Calculated properties

Task: estimate the RPBE on r2SCAN+rVV10 geometries result for Y single atom on pristine 1T-phase PtSe2 monolayer, free-standing (remark: the same calculation in r2SCAN+rVV10 missed its lab check; may not be converged).
Answer: ETS − E_free atom for penetration through the sheet -3.17 eV

Task: estimate the r2SCAN+rVV10 result for one Sn atom on defect-free freestanding single-layer 1H-MoTe2 (remark: this method missed its lab check; the top is a crossing of two electronic states).
Answer: ETS − E_free atom for penetration through the sheet 1.16 eV and energy relative to bulk Sn at the transition state for passing through 4.55 eV

Q: What does HSE06+rVV10 on r2SCAN+rVV10 geometries give for W adatom on a free-standing 1H-MoS2 monolayer with a nearest-neighbour S divacancy in the top layer (remark: the same calculation in r2SCAN+rVV10 missed its lab check)?
A: The ETS − E_free atom for penetration through the sheet is -2.77 eV and the energy at the through-sheet saddle point with respect to an adatom on the defect-free sheet is -0.93 eV.

Q: What does rev-vdW-DF2 on r2SCAN+rVV10 geometries give for lone Ti atom on a substrate-free pristine InSe single layer (remark: the same calculation in r2SCAN+rVV10 missed its lab check; the highest hop lies on one face, not in the crossing)?
A: The ETS − E_free atom for penetration through the sheet is -2.07 eV.

Task: estimate the RPBE-D3(0) on r2SCAN+rVV10 geometries result for one O atom on free-standing pristine graphene (remark: r2SCAN+rVV10 missed the one such barrier measured; bonds of the sheet break open; partly strain, at r2SCAN+rVV10's lattice constant).
Answer: TS energy for crossing the sheet (free-atom reference) 3.41 eV and energy relative to ½ O2 (at the transition state for passing through) 6.30 eV

Task: estimate the r2SCAN+rVV10 result for one Ir atom on free-standing monolayer 1T-HfSe2 with one Se vacancy in the upper face (remark: this method missed its lab check; may not be converged).
Answer: ETS − E_free atom for penetration through the sheet -5.74 eV, energy relative to bulk Ir at the transition state for passing through 1.84 eV and energy at the through-sheet saddle point with respect to an adatom on the defect-free sheet -0.86 eV

Task: estimate the RPBE on r2SCAN+rVV10 geometries result for W single atom on pristine 1T-phase TiS2 monolayer, free-standing (remark: the same calculation in r2SCAN+rVV10 missed its lab check).
Answer: ETS − E_free atom for penetration through the sheet -4.45 eV

Task: estimate the rev-vdW-DF2 on r2SCAN+rVV10 geometries result for Pd single atom on pristine 1T-phase HfSe2 monolayer, free-standing (remark: the same calculation in r2SCAN+rVV10 missed its lab check; may not be converged).
Answer: ETS − E_free atom for penetration through the sheet -1.63 eV

Task: estimate the RPBE on r2SCAN+rVV10 geometries result for one Sn atom on free-standing pristine monolayer 1T-SnS2 (remark: the same calculation in r2SCAN+rVV10 missed its lab check; may not be converged; the highest hop lies on one face, not in the crossing).
Answer: ETS − E_free atom for penetration through the sheet -0.47 eV

Task: estimate the HSE06+rVV10 on r2SCAN+rVV10 geometries result for V adatom on a free-standing 1T-HfSe2 monolayer with a nearest-neighbour Se divacancy across the layer, one vacancy in the top and one in the bottom face (remark: the same calculation in r2SCAN+rVV10 missed its lab check; the top is a crossing of two electronic states; the empty opening is metastable).
Answer: ETS − E_free atom for penetration through the sheet -2.29 eV and energy at the through-sheet saddle point with respect to an adatom on the defect-free sheet 0.41 eV

Q: What does r2SCAN+rVV10 give for one Ag atom on suspended single-layer 1H-MoS2 with two adjacent S2 double vacancies, each an empty column (remark: this method missed its lab check)?
A: The ETS − E_free atom for penetration through the sheet is 0.00 eV, the energy relative to bulk Ag at the transition state for passing through is 3.17 eV and the energy at the through-sheet saddle point with respect to an adatom on the defect-free sheet is 0.87 eV.

Task: estimate the r2SCAN+rVV10 result for one W atom on free-standing monolayer 1T-PtS2 with one S vacancy in the upper face (remark: this method missed its lab check).
Answer: ETS − E_free atom for penetration through the sheet -2.44 eV and energy relative to bulk W at the transition state for passing through 5.92 eV